| crystal | functional | remark | computed E_g of the dielectric [eV] |
|---|---|---|---|
| Mg2Ta2O7/4H-SiC | dielectric-dependent PBE0 | a learned potential made the glass | 6.293 |